DFT results

We ran PBEsol on Cu at the Ni position (Cu_{Ni}) in HfNbNiGe2 (#12) (1 in every 6 substituted) and found that its mean density of states in a window of roughly ±0.4 eV centred on E_F is 0.479 states/eV per atom.
We ran mTASK on a neutral K antisite on the Rb site in Ag3KRb2Sb2 (#166) (32-atom cell) and found that its calculated width of the largest electronic gap close to E_F is 2.288 eV and its calculated HOMO-LUMO gap is 2.288 eV.
When InSb2Se(010) (#2) (13.9 Å thick) is calculated with sX-LDA, the calculated electronic band gap is 1.04 eV.
We ran MS0 on ordered CdSn0.5Ge0.5P2(100) (#82) (14.5 Å thick) (remark: doubtful: it includes the strain energy of another functional's geometry) and found that its surface energy γ is 0.76 J/m2.